According to HSE06, Hg2Li2Fr2Te3Se (C2) (remark: doubtful: it includes the strain energy of another functional's geometry) has a mixing enthalpy with respect to I-4m2 FrLiHgSe2 and I-4m2 FrLiHgTe2 of 5.355 meV atom⁻¹.